Computed values

hexagonal intermetallic Ti2MnAl3 (P63/mmc) was studied in DFT (r2SCAN), where its ρλ product along the least favorable axis equals 45.6 ×10⁻¹⁶ Ω m².